Calculated properties

1. Hf3ZrSe8 (P-3m1): PET-OMat-S+D3(BJ) (machine-learned potential) energy of formation -1.34 eV/atom
2. w-boron nitride (P6_3mc, hexagonal), (11-20) face, film thickness 7.6 Å: revPBE theoretical band gap 4.03 eV; vs measured: bulk BN (phase not stated): band gap 6.4 eV (300 K, indirect)
3. antimony(III) selenide (Pnma, orthorhombic), sheet, number of layers: 1: PBE+D3(BJ) mean distance to the nearest neighbour 2.719 Å, height between the outermost atoms 6.296 Å, lattice constant a 3.993 Å, lattice constant b 9.649 Å
4. ordered Si0.5Ge0.5O2 (Cmmm, orthorhombic), neutral Si-on-Ge antisite defect, -2.25% biaxial strain in the (001) plane ({001} in the parent tetragonal cell), 24-atom supercell: DFT (PBEsol) mean outward shift of the defect site's first shell of neighbours -0.064 Å, largest shift of a host atom 0.079 Å